First-principles data

1. In2Al5P7 [I-4m2]: SevenNet-l3i5 (machine-learned potential) wavenumber of the lowest-lying optical phonon at the Brillouin zone centre (negative if imaginary) 55.14 1/cm
2. L10 FeNi, (001)-plane biaxial strain: +2%, cell clamped out of plane: rSCAN calculated energy gap 0.0 eV